Q: What does LDA give for SnSi2Ge3 in P3m1, no. 156?
A: The DOS near E_F (about ±0.4 eV) is 0.092 states/eV per atom.

Q: What does LAK give for neutral antisite Ti on the Al sublattice (TiAl) (next to 8 Al and 4 Ti) in Ti4Nb3Al9 in P4/mmm, no. 123 (32-atom cell)?
A: The DOS near E_F (about ±0.4 eV) is 0.561 states/eV per atom.